DFT results

At the DFT-LDA level, Zn<sub>5</sub>HgS<sub>4</sub>Te<sub>2</sub> [R3, No. 146] (strained +1.5% in shear between [11-20] and [0001]) shows a total energy per atom referenced to zero strain of 0.311 meV atom⁻¹ and a shear stress σ<sub>s</sub> of 0.300 GPa. At the MS2 level, TiNbP2 [P-3m1] (on the lattice of TiWP2) shows a computed bandgap of 0.0 eV. At the r2SCAN meta-GGA level, Ca3ZnAl3Sn2 [P-62m] shows a unit cell dimension a of 7.313 Å, a unit cell dimension c of 4.512 Å, a theoretical density of 4.005 g/cm^3 and a nearest-neighbor distance averaged over all atoms of 2.886 Å. At the DFT (PBEsol) level, Cu<sub>2</sub>ScYO<sub>2</sub>Se<sub>2</sub> [P4mm, No. 99] shows a m<sub>e</sub>* of 1.96 mₑ.